{"formula": "NbO6SrV", "sg": "Cm, #8", "xc": "r2SCAN", "mass density [g/cm3]": 4.37, "energy above the convex hull of competing phases [meV atom⁻¹]": 49, "cohesive energy of the solid [eV/atom]": 6.26}
{"formula": "Al2ClLa2", "sg": "R-3m, #166", "xc": "r2SCAN+rVV10", "mass density [g/cm3]": 4.72, "energy above the convex hull of competing phases [meV atom⁻¹]": -12, "cohesive energy of the solid [eV/atom]": 4.61, "Fermi-level density of states [per eV per atom]": 0.39}